Simulation summary

Crystal & Symmetry & Method & Softest optical mode frequency at q = 0 (negative if unstable) [cm-1] \\
\hline
Ba4Au & Pm-3m & SG4 & 35.31 \\
GdSnN & P4/nmm & HSE & 19.09 \\